With binary-encounter-Bethe (BEB) theory on Hartree-Fock orbitals with an ωB97M-V threshold, we obtain for gaseous SiF2(SH) (name: difluoro(sulfanyl)silicon) (remark: this method missed its lab check) a maximum of the total ionization cross section σ_ion(E) for electron collisions of 7.86 Å².

Calculations on gaseous TaCl (name: tantalum monochloride) with binary-encounter-Bethe (BEB) theory on G0W0 levels//ωB97X-D3(BJ) (remark: not checked against measurements; a ground state's spin is unsure) yield a maximum of the total ionization cross section σ_ion(E) for electron collisions of 10.4 Å² and an electron energy at the ionization cross section maximum of 56 eV.

Calculations on gaseous Co(CO)2(NO)(CNMe) (name: dicarbonyl(methyl isocyanide)(nitrosyl)cobalt) with binary-encounter-Bethe (BEB) theory on G0W0 levels//ωB97X-D3(BJ) (remark: not checked against measurements; spin-contaminated) yield a maximum of the total ionization cross section σ_ion(E) for electron collisions of 20.2 Å² and an electron energy at the ionization cross section maximum of 94 eV.

With binary-encounter-Bethe (BEB) theory on Hartree-Fock orbitals with an ωB97M-V threshold, we obtain for gaseous SiCl2I2 (name: dichlorodiiodosilane) (remark: this method missed its lab check) a maximum of the total ionization cross section σ_ion(E) for electron collisions of 18.2 Å².

With binary-encounter-Bethe (BEB) theory on G0W0 levels//ωB97X-D3(BJ), we obtain for gaseous Zn(OEt)2 (name: diethoxozinc) (remark: this method missed its lab check) a maximum of the total ionization cross section σ_ion(E) for electron collisions of 17.8 Å².

With binary-encounter-Bethe (BEB) theory on Hartree-Fock orbitals with an ωB97M-V threshold, we obtain for gaseous GaCpCl2 (name: dichloro(cyclopentadienyl)gallium) (remark: this method missed its lab check) a maximum of the total ionization cross section σ_ion(E) for electron collisions of 18.9 Å².

With binary-encounter-Bethe (BEB) theory on G0W0 levels//ωB97X-D3(BJ), we obtain for gaseous ZrOF (name: fluorooxozirconium) (remark: not checked against measurements) a maximum of the total ionization cross section σ_ion(E) for electron collisions of 7.91 Å² and an electron energy at the ionization cross section maximum of 83 eV.

With binary-encounter-Bethe (BEB) theory on Hartree-Fock orbitals with an ωB97M-V threshold, we obtain for gaseous CI3 (name: triiodomethyl radical) (remark: this method missed its lab check) a maximum of the total ionization cross section σ_ion(E) for electron collisions of 17.1 Å².

With binary-encounter-Bethe (BEB) theory on G0W0 levels//ωB97X-D3(BJ), we obtain for gaseous P(CF3)3 (name: tris(trifluoromethyl)phosphine) (remark: this method missed its lab check) a maximum of the total ionization cross section σ_ion(E) for electron collisions of 17.3 Å².

With binary-encounter-Bethe (BEB) theory on G0W0 levels//ωB97X-D3(BJ), we obtain for gaseous SnCl3(NHtBu) (name: (tert-butylamido)trichlorotin) (remark: this method missed its lab check) a maximum of the total ionization cross section σ_ion(E) for electron collisions of 27.2 Å².

With binary-encounter-Bethe (BEB) theory on Hartree-Fock orbitals with an ωB97M-V threshold, we obtain for gaseous BCl2 (name: boron dichloride) (remark: this method missed its lab check) a maximum of the total ionization cross section σ_ion(E) for electron collisions of 7.86 Å².

Calculations on gaseous Ta(OH)4 (name: tetrahydroxotantalum) with binary-encounter-Bethe (BEB) theory on G0W0 levels//ωB97X-D3(BJ) (remark: not checked against measurements) yield a maximum of the total ionization cross section σ_ion(E) for electron collisions of 13.6 Å² and an electron energy at the ionization cross section maximum of 86 eV.

Calculations on gaseous GeO(OH)2 (name: dihydroxooxogermanium) with binary-encounter-Bethe (BEB) theory on G0W0 levels//ωB97X-D3(BJ) (remark: this method missed its lab check) yield a maximum of the total ionization cross section σ_ion(E) for electron collisions of 8.50 Å².

Calculations on gaseous SiMe(vinyl) (name: methyl(vinyl)silicon) with binary-encounter-Bethe (BEB) theory on Hartree-Fock orbitals with an ωB97M-V threshold (remark: this method missed its lab check) yield a maximum of the total ionization cross section σ_ion(E) for electron collisions of 11.7 Å².

With binary-encounter-Bethe (BEB) theory on G0W0 levels//ωB97X-D3(BJ), we obtain for gaseous Cr(acac)3 (name: tris(acetylacetonato)chromium) (remark: not checked against measurements) a maximum of the total ionization cross section σ_ion(E) for electron collisions of 53.0 Å² and an electron energy at the ionization cross section maximum of 80 eV.

Calculations on gaseous AlH3(C2H4) (name: (ethylene)trihydridoaluminium) with binary-encounter-Bethe (BEB) theory on G0W0 levels//ωB97X-D3(BJ) (remark: this method missed its lab check) yield a maximum of the total ionization cross section σ_ion(E) for electron collisions of 10.0 Å².